DFT results

| formula | space group | system | functional | remark | result |
|---|---|---|---|---|---|
| amorphous In-Ga-Zn oxide (In:Ga:Zn = 1:1:2) | - | O atom (bonded to 1 In and 2 Ga; 2.51 Å from the defect) at an O vacancy (charge 0; the missing O was bonded to 1 Ga and 2 Zn; nearest metals Ga at 1.5 Å, Zn at 1.6 Å, Zn at 1.7 Å, Zn at 3.2 Å and Ga at 3.3 Å) | r2SCAN | not checked against measurements; a learned potential made the glass; with the core hole its sign may differ | initial-state O 1s binding-energy shift (relative to its element's mean in the defect-free film) -0.25 eV; initial-state O 1s binding-energy shift (relative to the same atom without the defect) -0.01 eV |
| HF adsorbed on Si0.5Ge0.5(100) with OH on the Si and H on the Ge of each dimer, on alternate sides of the row | - | coverage 0.82 per nm², intact | ωB97M-V//r2SCAN+rVV10 | not checked against measurements; one random arrangement of the alloy | adsorption energy (negative if bound) -0.67 eV |
| gas-phase reaction Fe(dmp)3 → Fe(dmp)2 + dmp | - | dmp: 3-dimethylaminopropyl | PBE0-D3(BJ) | a ground state's spin is unsure | Fe-C distance to the leaving ligand in the reactant 2.012 Å; Fe-N distance to the leaving ligand in the reactant 2.934 Å; total Wiberg-Mayer bond order to the leaving ligand 0.68; relaxed force constant of the bond that breaks 163 N/m; Bader charge on the leaving ligand in the reactant -0.32 e; electronic dissociation energy to unrelaxed fragments 220 kJ/mol |
| 180° wall between polar domains on the (31-40) plane of wurtzite CuI | - | an IDB* with a kink every 3½ cells, whose step moves those kinks, at -3% biaxial strain across the polar axis | r2SCAN+rVV10 | not checked against measurements; small changes of the gap are unreliable | theoretical band gap (of a single domain, on the supercell's k-mesh) 1.72 eV; theoretical band gap (with the walls, on the supercell's k-mesh) 1.66 eV; valence band edge relative to a single domain's -0.05 eV; conduction band edge relative to a single domain's -0.10 eV |
| zinc-blende AsGa | F-43m | As on the Ga site adjacent to As-site O, charge +1, atom: O with 3 Ga at 1.99 to 2.00 Å, part of the defect | PBEsol ΔSCF on r2SCAN geometries | such values missed their lab check; one k-point can split like atoms by about 0.3 eV; less sure, as charge may have moved towards the hole | core-level O 1s binding-energy shift (relative to O on As's site at charge +1) -0.12 eV |
| neutral Cd atom interacting with a neutral Cs atom in vacuum | - | lowest electronic state found | scalar-relativistic r2SCAN | - | highest occupied orbital energy (0.8 Å apart) -3.03 eV; highest occupied orbital energy (0.9 Å apart) -2.26 eV; highest occupied orbital energy (1 Å apart) -2.16 eV; highest occupied orbital energy (1.1 Å apart) -2.34 eV; highest occupied orbital energy (1.2 Å apart) -2.47 eV; highest occupied orbital energy (1.3 Å apart) -2.53 eV |
| silyl-transfer reaction ZnCl2 + SiH4 → Zn(SiH3)Cl + HCl in the gas phase | - | - | transition-state theory with Eckart tunneling on ωB97M-V//ωB97X-D3(BJ) | not checked against measurements | log10 of the reaction probability per collision (100 °C, high-pressure limit) -24.7; log10 of the reaction probability per collision (200 °C, high-pressure limit) -20.0; log10 of the reaction probability per collision (300 °C, high-pressure limit) -16.9; log10 of the reaction probability per collision (400 °C, high-pressure limit) -14.6 |
| hole-induced peroxide defect (self-trapped holes, net charge +2) in underdense amorphous InGaZnO4 (4.75 g/cm³) | - | on atoms within a few Å of an O site at the top of the valence band, originally bonded to Ga at 1.85 Å, Zn at 1.99 Å, In at 2.07 Å | HSE06 (relaxed in HSE06) | a learned potential made the glass; not checked against measurements, and a related check on crystals missed; one site in one model | effective correlation energy U -0.48 eV |
| gaseous MoF5Cl | - | - | PBE0-D3(BJ) | - | dipole moment 1.07 D; HOMO energy -10.63 eV; theoretical HOMO-LUMO gap 4.94 eV; zero-point energy 35.2 kJ/mol; standard entropy at 298 K 375 J/(mol K); harmonic wavenumber of the strongest infrared band 737 cm-1 |
| the gas-phase dissociative ionization e⁻ + RhCp(CNMe) → RhCp + CNMe⁺ + 2 e⁻ | - | CNMe: methyl isocyanide | B2GP-PLYP-D3(BJ)//ωB97X-D3(BJ) | not checked against measurements; a ground state's spin is unsure | thermochemical threshold energy at 0 K 13.29 eV |
| CuAl | C2/m | off-center F on Al's site, the 4i Al site whose nearest neighbor is Cu at 2.50 Å, cell with β = 125° | RPBE | not checked against measurements | formation energy relative to that of F's most stable site (extreme Cu-rich limit, where a native defect costs no energy) 0.60 eV; formation energy relative to that of F's most stable site (extreme Al-rich limit, where a native defect costs no energy) 1.39 eV; formation energy relative to that of F's most stable site (chemical potentials midway between their two extremes) 1.00 eV |
| isolated Ru adatom on W(110) whose top layer contains Pt at a fraction of 1/4 | - | - | r2SCAN+rVV10 | the added element's arrangement is assumed | energy change on exchange with a surface atom -0.344 eV |
| hexagonal La2O3 | - | W at an interstitial site | r2SCAN | - | distance from the W atom to its nearest neighbour, O (charge +6) 1.93 Å; distance from the W atom to its nearest neighbour, O (charge +4) 2.09 Å; distance from the W atom to its nearest neighbour, O (charge +2) 2.20 Å; distance from the W atom to its nearest neighbour, O (charge +1) 2.24 Å; distance from the W atom to its nearest neighbour, O (charge 0) 2.25 Å |
| gaseous InF | - | name: indium monofluoride | binary-encounter-Bethe (BEB) theory on Hartree-Fock orbitals with an ωB97M-V threshold | not checked against measurements | total electron-impact ionization cross section at 12 eV 0.298 Å²; total electron-impact ionization cross section at 15 eV 0.748 Å²; total electron-impact ionization cross section at 20 eV 1.68 Å²; total electron-impact ionization cross section at 30 eV 2.93 Å²; total electron-impact ionization cross section at 50 eV 4.29 Å²; total electron-impact ionization cross section at 70 eV 4.76 Å² |
| zinc-blende InP | F-43m | F on P's site, neutral, F relaxed off the site, like an interstitial beside a vacancy | r2SCAN | rough, as an atom is too loosely held to be harmonic | on-site force constant of F (softest direction) 0.8 eV/Å²; on-site force constant of F (intermediate direction) 1.9 eV/Å²; on-site force constant of F (stiffest direction) 8.6 eV/Å² |
| gaseous SiHFCl⁺ | - | singlet, cation of: chlorofluorosilyl radical | ωB97X-D3(BJ) | - | Hirshfeld charge on the Si atom 0.86 e; Hirshfeld charge on the H atom 0.06 e; Hirshfeld charge on the F atom -0.09 e; Hirshfeld charge on the Cl atom 0.16 e |